At the DFT (r2SCAN) level, SrMoF₆ [R3̄m, rhombohedral] shows a unit-cell edge length a of 7.248 Å, a unit cell dimension c of 7.164 Å, a crystal density of 4.548 g/cm^3 and an average nearest-neighbor distance of 2.044 Å. According to hybrid DFT (HSE06), Co₃Al₃Si [R3̄m, rhombohedral] has a theoretical energy gap of 0.0 eV. According to vdW-DF-C09, cubic antiperovskite Sr₃SiO has a bulk modulus B0 of 55 GPa. At the DFT (PBEsol) level, Fe₆AlGaSi₄ [P6/mmm, hexagonal] shows a mean atomic volume of 13 Å^3/atom.